Task: estimate the r2SCAN result for a neutral Ge vacancy defect (site 2 of 6) in triclinic ordered Sn₀.₃₁₂₅Ge₀.₃₇₅Si₀.₃₁₂₅ (space group No. 1) (calculated in a cell of 32 atoms) (remark: doubtful: a label or description may not fit the structure that was computed).
Answer: mean outward shift of the defect site's first shell of neighbours -0.531 Å

Task: estimate the r2SCAN result for a neutral Te vacancy defect (site 2 of 4) in monoclinic ordered ZnSe₀.₂Te₀.₈ (space group No. 8) (calculated in a cell of 30 atoms).
Answer: mean outward shift of the defect site's first shell of neighbours -0.328 Å and largest shift of a host atom 1.120 Å

Task: estimate the r2SCAN result for neutral antisite Zr on the Al sublattice in monoclinic Sn₂AlZr₅ (space group No. 15) (calculated in a cell of 32 atoms).
Answer: mean outward shift of the defect site's first shell of neighbours 0.027 Å and largest shift of a host atom 0.068 Å

Task: estimate the r2SCAN result for a neutral Nb vacancy defect (next to 12 Mn, 3 Nb and 1 Si) in trigonal Mn₈Nb₃Si (space group No. 156) (calculated in a cell of 36 atoms) (remark: doubtful).
Answer: mean outward shift of the defect site's first shell of neighbours 0.004 Å and largest shift of a host atom 0.031 Å

Task: estimate the r2SCAN result for a neutral Ca vacancy defect in rhombohedral Al₂Au₄ScCa (space group No. 166) (calculated in a cell of 32 atoms).
Answer: mean outward shift of the defect site's first shell of neighbours -0.375 Å and largest shift of a host atom 1.434 Å

Task: estimate the r2SCAN result for neutral antisite Cu on the As sublattice (next to 3 Ni) in hexagonal CuNiSr₂As₂ (space group No. 187) (calculated in a cell of 24 atoms).
Answer: mean outward shift of the defect site's first shell of neighbours 0.058 Å and largest shift of a host atom 0.058 Å

Task: estimate the r2SCAN result for neutral antisite Fe on the Ca sublattice in double perovskite FeCa₂SbO₆ (calculated in a cell of 40 atoms) (remark: not the ground state).
Answer: mean outward shift of the defect site's first shell of neighbours -0.048 Å and largest shift of a host atom 0.335 Å

Q: What does r2SCAN give for a neutral Si vacancy defect (site 5 of 7) in orthorhombic Si₁₅C (space group No. 35) (calculated in a cell of 32 atoms) (remark: doubtful: a label or description may not fit the structure that was computed)?
A: The mean outward shift of the defect site's first shell of neighbours is -0.529 Å and the largest shift of a host atom is 1.898 Å.

Q: What does r2SCAN give for a neutral As vacancy defect in hexagonal cesium arsenide (space group No. 185) (calculated in a cell of 24 atoms)?
A: The mean outward shift of the defect site's first shell of neighbours is 0.130 Å and the largest shift of a host atom is 0.357 Å.

Task: estimate the r2SCAN result for neutral antisite Mg on the Sr sublattice (site 1 of 2) in monoclinic Ga₈Mg₃Sr₃ (space group No. 12) (calculated in a cell of 28 atoms).
Answer: mean outward shift of the defect site's first shell of neighbours -0.034 Å and largest shift of a host atom 0.077 Å

Q: What does r2SCAN give for a neutral Pd vacancy defect (8-fold site) in rhombohedral Pd₄Ti₃ (space group No. 148) (calculated in a cell of 28 atoms)?
A: The mean outward shift of the defect site's first shell of neighbours is -0.072 Å and the largest shift of a host atom is 0.105 Å.

Q: What does r2SCAN+rVV10 give for a neutral I vacancy defect in monoclinic HPbOI (space group No. 12) (calculated in a cell of 32 atoms)?
A: The mean outward shift of the defect site's first shell of neighbours is 0.075 Å and the largest shift of a host atom is 0.101 Å.

Task: estimate the r2SCAN result for neutral antisite Sc on the In sublattice in tetragonal In₂Zr₉Sc (space group No. 123) (calculated in a cell of 24 atoms).
Answer: mean outward shift of the defect site's first shell of neighbours 0.008 Å and largest shift of a host atom 0.045 Å

Q: What does r2SCAN give for neutral antisite C on the N sublattice (site 3 of 3) in tetragonal Ti₅HfC₃N₃ (space group No. 99) (calculated in a cell of 48 atoms)?
A: The mean outward shift of the defect site's first shell of neighbours is -0.023 Å and the largest shift of a host atom is 0.038 Å.

Q: What does r2SCAN give for a neutral Sn vacancy defect in tetragonal Sn₄ZnRu (space group No. 140) (calculated in a cell of 24 atoms)?
A: The mean outward shift of the defect site's first shell of neighbours is -0.080 Å and the largest shift of a host atom is 0.388 Å.

Q: What does r2SCAN+D3(BJ) give for a neutral S vacancy defect (site 3 of 3) in monoclinic SnZrS₃Se (space group No. 8) (calculated in a cell of 36 atoms)?
A: The mean outward shift of the defect site's first shell of neighbours is 0.359 Å and the largest shift of a host atom is 0.382 Å.

Q: What does r2SCAN give for a neutral Ag vacancy defect in tetragonal AgZrHf₂N (space group No. 123) (calculated in a cell of 30 atoms)?
A: The mean outward shift of the defect site's first shell of neighbours is -0.005 Å and the largest shift of a host atom is 0.537 Å.

Task: estimate the r2SCAN result for a neutral N vacancy defect (4-fold site) in trigonal AlIn₅N₂As₄ (space group No. 156) (calculated in a cell of 36 atoms).
Answer: mean outward shift of the defect site's first shell of neighbours 0.065 Å and largest shift of a host atom 0.707 Å

Q: What does r2SCAN give for a neutral Ag vacancy defect (site 1 of 4) in monoclinic Al₃Ag₅ (space group No. 8) (calculated in a cell of 32 atoms)?
A: The mean outward shift of the defect site's first shell of neighbours is -0.043 Å and the largest shift of a host atom is 0.074 Å.

Task: estimate the r2SCAN result for a neutral S vacancy defect (3-fold site) in a sheet of SnTiSSe₃ (calculated in a cell of 36 atoms) (remark: doubtful: the result may have an error that comes from the set-up or the analysis).
Answer: mean outward shift of the defect site's first shell of neighbours 0.491 Å

Task: estimate the r2SCAN result for neutral antisite Rh on the Ti sublattice (next to 7 Rh and 1 Ti) in rhombohedral Rh₃Ti₄ (space group No. 148) (calculated in a cell of 28 atoms).
Answer: mean outward shift of the defect site's first shell of neighbours 0.140 Å and largest shift of a host atom 0.353 Å

Q: What does r2SCAN give for neutral antisite Al on the Cu sublattice in tetragonal Al₉Cu₂Ir (space group No. 123) (calculated in a cell of 48 atoms)?
A: The mean outward shift of the defect site's first shell of neighbours is 0.040 Å and the largest shift of a host atom is 0.051 Å.

Q: What does r2SCAN give for a neutral Hg vacancy defect (site 1 of 4) in orthorhombic Hg₄CdS₂Se₃ (space group No. 44) (calculated in a cell of 30 atoms)?
A: The mean outward shift of the defect site's first shell of neighbours is -0.158 Å and the largest shift of a host atom is 0.254 Å.

Task: estimate the r2SCAN result for a neutral Ni-on-Ga antisite in Sc4NiCu2Ga (space group R-3m) (32-atom cell).
Answer: mean outward shift of the defect site's first shell of neighbours -0.031 Å and largest shift of a host atom 0.089 Å

Task: estimate the r2SCAN+D3(BJ) result for a neutral S vacancy (next to 2 Mo and 1 V) in VMo2TaS8 (space group Pmm2) (24-atom cell).
Answer: mean outward shift of the defect site's first shell of neighbours 0.085 Å and largest shift of a host atom 0.353 Å

Task: estimate the r2SCAN result for neutral antisite Ti on the Rh sublattice in tetragonal RhTiBaP₂ (space group No. 119) (calculated in a cell of 25 atoms).
Answer: mean outward shift of the defect site's first shell of neighbours 0.019 Å and largest shift of a host atom 0.112 Å

Task: estimate the r2SCAN result for neutral antisite Si on the Pd sublattice (5-fold site) in tetragonal Pd₃IrSc₂Si₄ (space group No. 115) (calculated in a cell of 40 atoms).
Answer: mean outward shift of the defect site's first shell of neighbours 0.010 Å and largest shift of a host atom 0.081 Å

Task: estimate the r2SCAN result for a neutral Mo vacancy defect (next to 2 Mo and 6 Nb) in rhombohedral Mo₃Nb₂ (space group No. 166) (calculated in a cell of 35 atoms).
Answer: mean outward shift of the defect site's first shell of neighbours -0.057 Å and largest shift of a host atom 0.076 Å

Task: estimate the r2SCAN+D3(BJ) result for a neutral Ga vacancy defect (site 1 of 4) in triclinic Ga₄In₄SSe₇ (space group No. 1) (calculated in a cell of 32 atoms).
Answer: mean outward shift of the defect site's first shell of neighbours -0.426 Å and largest shift of a host atom 0.845 Å

Task: estimate the r2SCAN result for neutral antisite Si on the Sn sublattice (next to 4 Ge) in monoclinic SnGe₄Si (space group No. 6) (calculated in a cell of 24 atoms).
Answer: mean outward shift of the defect site's first shell of neighbours -0.149 Å and largest shift of a host atom 0.198 Å

Q: What does PBEsol give for a neutral Pb vacancy defect in triclinic PbCuF₆ (space group No. 2) (calculated in a cell of 32 atoms)?
A: The mean outward shift of the defect site's first shell of neighbours is 0.237 Å and the largest shift of a host atom is 0.303 Å.

Task: estimate the r2SCAN result for neutral antisite Ag on the Ni sublattice in cubic AgNi₄Zr (space group No. 216) (calculated in a cell of 24 atoms).
Answer: mean outward shift of the defect site's first shell of neighbours 0.073 Å and largest shift of a host atom 0.086 Å